First-principles data

DFT-PBEsol run on B1 In1 N2 in No. 115 (remark: doubtful) finished: εs = 18.0
DFT-PBE run on α-LiGaO2 in No. 166 finished: εs = 18.7; vs expt.: LiGaO2 (Pna21): static permittivity 8.5 (for longitudinal-wave transducer element)
DFT-PBEsol run on Ag2 Al1 Ga1 Te4 in No. 82 (remark: doubtful) finished: εs = 12.8
DFT-PBEsol run on zinc-blende CdTe in F-43m, at 1.5 GPa (remark: doubtful) finished: εs = 11.8; vs expt.: CdTe (F-43m) at ambient pressure: static permittivity 10.6 (297 K, from infrared measurement)
DFT-PBE run on rock-salt KBr in Fm-3m finished: εs = 5.7; vs expt.: static permittivity 4.9 (B1, at 100 Hz to 10 GHz)
DFT-PBEsol run on Mo1 O8 Sr2 W1 in No. 82 finished: εs = 9.6
DFT-PBEsol run on KCuTe in P4/nmm (remark: doubtful) finished: εs = 12.7
DFT-PBEsol run on Cd1 F8 Pb3 in No. 221 finished: εs = 18.9